Computed values

Calculations on H2O(ads) → OH(ads) + H(ads) on Mo(110) at a PhEt precoverage of 1.7 nm⁻² (1.75 nm² cell, PhEt: ethylbenzene) with harmonic transition-state theory on optB88-vdW//rev-vdW-DF2 (remark: the same calculation in rev-vdW-DF2 missed its lab check on clean surfaces' barriers; the search may have missed a lower arrangement of the layer; any barrier to entering the layer is left out) yield a common logarithm of the reaction probability per surface collision from the gas phase at 300 °C, layer blocking not included of -1.0.

Calculations on the surface reaction HCOOH_ads → COOH_ads + H_ads on Ru(10-15) with 8.9 × 10¹⁴ cm⁻² of preadsorbed CO (lateral cell area: 1.35 nm²) with harmonic transition-state theory on rev-vdW-DF2 (remark: this method missed its lab check on clean surfaces' barriers; the barrier may be too high, as the path starts above the reactants' lowest state; the layer rearranges into a higher form than its reference, and a lower one may exist; the search may have missed a lower arrangement of the layer; any barrier to entering the layer is left out) yield a common logarithm of the reaction probability per surface collision from the gas phase at 300 °C, layer blocking not included of -0.8.